crystal  symmetry  system  theory  remark  result  lab value
bridgmanite (MgSiO3)  Pnma  -  r²SCAN  -  E_f -2.92 eV per atom  formation enthalpy = -1445.1 kJ/mol, or -2.9955 eV/atom (perovskite, 298.15 K)
cubic Ba2UMnS6  Fm-3m  -  r²SCAN+SOC  -  highest spin moment of any atom 4.001 μ_B; maximum absolute m_orb over all atomic sites 0.428 μ_B  -
rhombohedral CsHgN3O6  R3  -1.5% biaxial strain in the (0001) plane  PET-OMat-S (machine-learned potential)  -  V/N 16.6 A^3/atom  -
cubic MgRuIrSn  F-43m  -  PBEsol  -  density of electronic states g(E) within roughly 0.2 eV on either side of the Fermi level 0.381 states/eV per atom; mean Fermi velocity ⟨vF⟩ 6.792 10⁵ m/s; Voigt–Reuss–Hill shear modulus 100.7 GPa; isotropic Young's modulus in the Voigt–Reuss–Hill (VRH) scheme 256.6 GPa; single-crystal elastic constant C11 297.0 GPa; single-crystal elastic constant C12 135.4 GPa  -
orthorhombic Al2GaPAs2  Imm2  +4.5% shear strain between [100] and [001]  GFN1-xTB (tight binding)  -  strain energy 5.918 meV/atom; shearing stress 1.911 GPa  -
TiMo3Se2Te6  P3m1  -  HSE06  doubtful: it includes the strain energy of another functional's geometry  E_f -0.52 eV per atom  -
C6H5IN2  P-1  -  HISS  doubtful  me* 4.68 m_0  -
orthorhombic GdCu2  Imma  -  HSEsol  -  net magnetization 2.48 μB/atom  -
spinel CdIn2O4  Fd-3m  at 4 GPa  B1WC  -  theoretical min. direct gap 2.478 eV  -
orthorhombic Al2TiO5  Pnnm  -  HSE06  -  theoretical min. direct gap 5.553 eV  -
monoclinic TaNbVWTe8  Cm  +1.5% biaxial strain in the (100) plane  r²SCAN+rVV10  -  V/N 27.1 A^3/atom  -
orthorhombic SnH3Cl  Cmc21  -  HSE06+D3  -  me* 0.50 m_0  -
WCl3Br  C2/m  -  PBE0  -  theoretical min. direct gap 2.023 eV  -
tetragonal Fe7AlN2  P4/mmm  -  r²SCAN+SOC  -  net magnetization 1.64 μB/atom  -
orthorhombic CaSc2O4  Pnma  +4.5% uniaxial strain along [010]  PET-OMAD-S (machine-learned potential)  -  strain energy 19.57 meV/atom; longitudinal stress in uniaxial tension (+) or compression (−) 11.64 GPa  -
NbRuCoGa  F-43m  -  r²SCAN  -  E_f -0.40 eV per atom  -
rhombohedral AgNi2IO6  R3  -1% biaxial strain in the (0001) plane  PBEsol  not the ground state  highest spin moment of any atom 1.544 μ_B; strain energy 1.782 meV/atom; average in-plane normal stress (+ tensile, − compressive) -2.504 GPa  -
trigonal CuZn5O6  P3m1  -  PBEsol+D3  -  net magnetization 0.04 μB/atom  -
rhombohedral TiCuB  R-3m  -  r²SCAN-L  -  E_f -0.42 eV per atom  -
triclinic Ti2Co3NiSiGe3  P1  -2% uniaxial strain along [100]  PBEsol  -  density of electronic states g(E) within roughly 0.2 eV on either side of the Fermi level 0.739 states/eV per atom; strain energy 3.814 meV/atom; longitudinal stress in uniaxial tension (+) or compression (−) -4.938 GPa  -
tetragonal Ti4CoCu8Al3  P4/mmm  +0.8% biaxial strain in the (001) plane  r²SCAN  -  density of electronic states g(E) within roughly 0.4 eV on either side of the Fermi level 0.550 states/eV per atom; DOS spin polarization near EF 5.64 %; highest spin moment of any atom 1.807 μ_B  -
trigonal NbMo3S2Se6  P3m1  -  r²SCAN+D3(BJ)  -  E_f -0.86 eV per atom  -
trigonal Ca3Ga3Sn2VO14  P321  on the lattice of Ca3Al3Sn2VO14  HSE06  doubtful  absorption index k at 589 nm 0.000  -
BAl2N2As  P3m1  -  vdW-DF2  -  V/N 12.4 A^3/atom  -
orthorhombic TiWMoCo5  Amm2  -  PBEsol  -  lowest zone-center optical phonon frequency (negative if imaginary) 85.05 cm⁻¹  -
tetragonal AgScSe2  P42/m  -  SevenNet-0 (machine-learned potential)  without LO-TO splitting  ω_max(Γ) 289 cm⁻¹  -
tetragonal Nb2Co2GaBi  I-42d  -  vdW-DF2  -  V/N 18.6 A^3/atom  -
tetragonal VRuCoAl  P4mm  -  PBEsol  -  V/N 12.4 A^3/atom  -
rhombohedral MgCoSn2O6  R3  -  HSE06  doubtful: it includes the strain energy of another functional's geometry  E_f -1.86 eV per atom  -
CdPb4S5  I4/mmm  -1% uniaxial strain along [100]  HSE06  -  c-axis length 29.37 angstrom; mass density 7.142 g/cm3; ⟨dNN⟩ 2.728 angstrom; shortest S–neighbor distance in the first coordination shell 2.601 angstrom; maximum first-shell bond length around sulfur 3.294 angstrom; mean transverse strain ε_trans 0.290 %  -
tetragonal FeRh2Al3  P4/mmm  -  PET-OMat-S (machine-learned potential)  -  V/N 12.9 A^3/atom  -
monoclinic Ca2LuSbO6  C2/m  -  r²SCAN  -  median optical transition energy E_med 9.497 eV  -